formula  symmetry  theory  formation energy [eV/atom]
C15H16BrNO4  P21  r2SCAN+rVV10  -0.29